harmonic transition-state theory on rev-vdW-DF2 predicts that the reaction H2O* → OH* + H* on Ru(0001) precovered with 2.9 PF3 per nm² (1.02 nm² cell) (remark: this method missed its lab check on clean surfaces' barriers) has a log10 of the forward rate coefficient in s⁻¹ at 200 °C of 4.6, a log10 of the forward rate coefficient in s⁻¹ at 300 °C of 5.9, a log10 of the forward rate coefficient in s⁻¹ at 400 °C of 6.9 and a base-10 logarithm of the per-site reverse rate constant in s⁻¹ at 300 °C and unit coverages of 2.5. harmonic transition-state theory on rev-vdW-DF2 predicts that the dissociation of adsorbed (CH3)2NNH2 to adsorbed N(CH3)2 and NH2 on the Mo(110) surface with C6H6 preadsorbed at a coverage of 1.7 nm⁻² (1.75 nm² cell) (remark: this method missed its lab check on clean surfaces' barriers; may be too fast, as any rise to the separated fragments isn't counted) has a log10 of the forward rate coefficient in s⁻¹ at 200 °C of 11.5, a log10 of the forward rate coefficient in s⁻¹ at 300 °C of 11.9 and a log10 of the forward rate coefficient in s⁻¹ at 400 °C of 12.1. harmonic transition-state theory on optB88-vdW//rev-vdW-DF2 predicts that the decomposition of surface-bound CH3OH to surface-bound CH3O and H on Ir(211) with 12.8 coadsorbed F atoms per nm² (1.09 nm² cell) (remark: the same calculation in rev-vdW-DF2 missed its lab check on clean surfaces' barriers; the barrier may be far too high, as the path may not begin at the reactant's lowest pose) has a log10 of the forward rate coefficient in s⁻¹ at 200 °C of -5.6, a log10 of the forward rate coefficient in s⁻¹ at 300 °C of -2.4 and a log10 of the forward rate coefficient in s⁻¹ at 400 °C of -0.1.